Calculated properties

Q: What does HSEsol give for LuInGa<sub>2</sub>O<sub>6</sub> in P-3m1?
A: The calculated smallest valence-to-conduction band gap at the same k-point is 3.783 eV.

Q: What does PBEsol give for YLuF<sub>6</sub> in P2/m (remark: doubtful)?
A: The m<sub>h</sub>* (harmonic average over directions) is 2.366 m0.

Q: What does r2SCAN give for Ti<sub>7</sub>NiSi<sub>8</sub> in Pm (+2.4% biaxial (001) strain at constant perpendicular cell length)?
A: The calculated electronic band gap is 0.0 eV.

Task: estimate the revTPSS result for WAl in Cmmm.
Answer: average volume per atom 15 A^3/atom

Task: estimate the TPSS result for MnP-type zirconium monotelluride in Pnma (ε_[100] = +1%, uniaxial).
Answer: electronic DOS in a window of about ±0.2 eV centered on the Fermi energy 0.390 states/eV per atom

Task: estimate the MACE-MPA-0 (machine-learned potential) result for ordered InSb<sub>0.25</sub>As<sub>0.75</sub> in P-43m (ε<sub>biax</sub> = +3% in the (001) plane) (remark: without LO-TO splitting).
Answer: top zone-centre optical mode 194 1/cm

Task: estimate the SevenNet-0 (machine-learned potential) result for ordered CsCdBr<sub>1.5</sub>Cl<sub>1.5</sub> in R-3m.
Answer: average volume per atom 33 A^3/atom

Task: estimate the MACE-MPA-0 (machine-learned potential) result for RuSi<sub>2</sub> in Fm-3m (remark: without LO-TO splitting).
Answer: top zone-centre optical mode 265 1/cm